DFT results

compound, space group, system, functional, remark, result
BaMgH₄, Cmcm, -, hybrid DFT (HSE06), -, calculated Eg^dir 3.60 eV
LiCaAs, Pnma, -, hybrid DFT (HSE06), -, formation energy -1.2 eV/atom
Mn₃N, P6₃22, -, DFT (r2SCAN), -, G-modulus 77 GPa; Young's modulus E 181 GPa
MgCrO4, Cmcm, -, DFT (r2SCAN), -, density 3.22 g cm⁻³; decomposition energy ΔEd (compound minus competing phases) -82 meV per atom; crystal binding energy relative to isolated atoms 5.04 eV/atom
CuZn₂AlTe₄, I4̄2m, -, AFQMC on cohesion (against r²SCAN), -, cohesive energy correction ΔE_coh from AFQMC 0.02 eV/atom
YFe, R3̄m, -, DFT (r2SCAN), -, bulk modulus B 33 GPa
S₂N₂ (disulfur dinitride), P2₁/c, (0 1 0) slab, r²SCAN+rVV10, -, surface formation energy 0.2 J/m2
Y2Mn2Co15, R-3m, -, DFT (r2SCAN), -, net spin moment 1.7 μ_B/atom
Li₂Cr₄Si₄O₁₃, P1̄, -, derived from the RPA on the spins' coupling (on r²SCAN+U's orbitals), -, RPA energy of the ferromagnetic state relative to the most stable antiparallel order 23 meV per magnetic atom
monoclinic copper(II) oxide, C2/c, -, G₀W₀@HSE06, -, smallest direct QP gap between same-spin bands from one-shot GW on HSE06 3.44 eV; splitting between majority- and minority-spin conduction band edges in HSE06-based G0W0 0.00 eV; Eg (G0W0/HSE06) 3.30 eV; splitting between majority- and minority-spin valence band edges in HSE06-based G0W0 0.00 eV
Sc2GeTe4, R-3m, -, r²SCAN+rVV10, -, G-modulus 21 GPa; Young's modulus E 53 GPa
LiSbSe₂, R3̄m, -, DFT (r2SCAN), -, bulk modulus B 42 GPa
Dy₆InS₄, Cmcm, -, DFT (r2SCAN), 4f moments left out, net spin moment 0.0 μ_B/atom
V₃Cr₂(1 1 0) surface, I4/mmm, -, DFT (r2SCAN), -, surface formation energy 2.6 J/m2
Sr₃Mg₂Al₉, Immm, -, HSEsol, -, net spin moment 0.0 μ_B/atom
TmMgGa, P6̄2m, -, r²SCAN+rVV10, 4f moments left out, net spin moment 0.0 μ_B/atom